DFT results

BiSb(BO3)2 (space group P1) by HSE → calculated minimum direct band gap 4.87 eV
orthorhombic BaRa2K3Sb3 (space group Imm2, #44) by HSE → calculated minimum direct band gap 1.60 eV
rhombohedral MgCsH3 (space group R-3m, #166) by HSE → calculated minimum direct band gap 4.26 eV
Mg2ZnS3 (space group P-3m1) by r2SCAN+rVV10 → calculated minimum direct band gap 2.72 eV
orthorhombic CaSO4 (space group Fmm2, #42) by HSE → calculated minimum direct band gap 8.58 eV
tetragonal BiAgCs2I6 (space group I4/m, #87) by HSE → calculated minimum direct band gap 2.62 eV
hexagonal CuSm3SiS7 (space group P6_3, #173) by r2SCANh (remark: 4f levels left out) → calculated minimum direct band gap 2.71 eV
rhombohedral Si2B7N9 (space group R3m, #160) by GGA-PBE → calculated minimum direct band gap 3.57 eV
orthorhombic KB3O5 (space group Pmc2_1, #26) by HSE → calculated minimum direct band gap 5.86 eV, density 1.77 g/cm³
monoclinic RuBiI (space group P2_1/m, #11) by HSE → calculated minimum direct band gap 0.39 eV
orthorhombic NOI (space group Pnma, #62) by HSE06+D3 → calculated minimum direct band gap 2.13 eV, density 3.28 g/cm³, formation energy with respect to competing phases 378 meV per atom
trigonal SbB2O4F (space group P3_1, #144) by r2SCANh → calculated minimum direct band gap 5.66 eV, calculated band gap including spin-orbit coupling 5.50 eV, density 4.48 g/cm³, formation energy with respect to competing phases 8 meV per atom